Calculated properties

HSE06 run on CaAu8In2 (space group #12) finished: calculated E_g = 0.0 eV
r²SCAN+U run on Tl2VF6 (space group #12) finished: calculated E_g = 1.3 eV
r²SCAN run on HfTa3C2 (space group P-3m1) finished: calculated E_g = 0.0 eV
HSE06 run on C6H12ClNO3 (space group #4) finished: calculated E_g = 6.2 eV
GW (G0W0 from r²SCAN) run on SrLa2S2F4 (space group #139) finished: calculated E_g = 3.6 eV
HSE06 run on BiIn3Se6 (space group #11) finished: calculated E_g = 1.7 eV
HSE06 run on C9H19ClN2O2S2Si (space group #7) finished: calculated E_g = 4.8 eV
HSE06 run on Be(NH3)2F2 (space group #14) finished: calculated E_g = 8.2 eV